## FeBa2O4 (Pnma)
r2SCAN+U shifted to the HSE06 gap results
long-wavelength index of refraction: 2.05
electronic contribution to the dielectric constant: 4.22
RI at 589 nm: 2.21
optical anisotropy Δn in the long-wavelength limit: 0.132
refractive-index anisotropy at 589 nm: 0.231
direct absorption onset at α = 1 μm⁻¹: 2.49 eV

## Fe15O16 (C2/m)
r2SCAN+U shifted to the HSE06 gap results
long-wavelength index of refraction: 2.23
electronic contribution to the dielectric constant: 4.98
RI at 589 nm: 2.38
optical anisotropy Δn in the long-wavelength limit: 0.166
refractive-index anisotropy at 589 nm: 0.277
direct absorption onset at α = 1 μm⁻¹: 2.59 eV

## HfNaCsO3 (Cmcm)
r2SCAN shifted to the HSE06 gap results
long-wavelength index of refraction: 1.80
electronic contribution to the dielectric constant: 3.23
RI at 589 nm: 1.82
optical anisotropy Δn in the long-wavelength limit: 0.071
refractive-index anisotropy at 589 nm: 0.075
reciprocal dispersive power: 45

## ZnGaCrO4 (Imma)
r2SCAN+U shifted to the HSE06 gap results
long-wavelength index of refraction: 1.98
electronic contribution to the dielectric constant: 3.92
RI at 589 nm: 2.02
optical anisotropy Δn in the long-wavelength limit: 0.024
refractive-index anisotropy at 589 nm: 0.027
reciprocal dispersive power: 38